DFT results

According to GGA-PBEsol, the (010) surface of Si (C2/m) (7.7 Å film, hydrogen-capped) has an ionization potential of 5.37 eV.